First-principles data

C2 Si1 Ti1(112̄0) slab [#156], 6.4 Å film by GGA-PBE => average distance from each atom to its closest neighbor 1.884 Å, geometric slab thickness excluding atomic radii 5.013 Å, shortest interatomic contact 1.792 Å
ω-Ti(112̄0) slab, 11.3 Å film by GGA-PBEsol => average distance from each atom to its closest neighbor 2.635 Å, geometric slab thickness excluding atomic radii 8.946 Å, shortest interatomic contact 2.550 Å
As1 B2 N1(010) slab [#12], 6.6 Å film by GGA-PBEsol => average distance from each atom to its closest neighbor 1.602 Å, geometric slab thickness excluding atomic radii 6.045 Å, shortest interatomic contact 1.429 Å
wurtzite BN(101̄0) slab, 6.6 Å film by GGA-PBEsol => average distance from each atom to its closest neighbor 1.418 Å, geometric slab thickness excluding atomic radii 7.702 Å, shortest interatomic contact 1.418 Å
L12 MgAg3 [Pm-3m], (111) surface, 7.1 Å film by r²SCAN => average distance from each atom to its closest neighbor 2.906 Å, geometric slab thickness excluding atomic radii 4.964 Å, shortest interatomic contact 2.899 Å
orthorhombic PdGe(010) slab, 3.5 Å film by r²SCAN => average distance from each atom to its closest neighbor 2.517 Å, geometric slab thickness excluding atomic radii 2.658 Å, shortest interatomic contact 2.517 Å
Al1 Ga2 Sb3(100) slab [#119], 8.8 Å film by r²SCAN => average distance from each atom to its closest neighbor 2.650 Å, geometric slab thickness excluding atomic radii 7.141 Å, shortest interatomic contact 2.631 Å
Ag1 Al3(001) slab [#12], 5.0 Å film by GGA-PBE => average distance from each atom to its closest neighbor 2.654 Å, geometric slab thickness excluding atomic radii 2.885 Å, shortest interatomic contact 2.612 Å